Calculated properties

orthorhombic MgTe₂O₅(010)/tetragonal BaTe₂(100)
functional: r²SCAN+rVV10
ideal work of separation: 0.527 J m-2
minimum atom–atom distance between film and substrate: 2.68 Å
interface dipole potential: -0.106 eV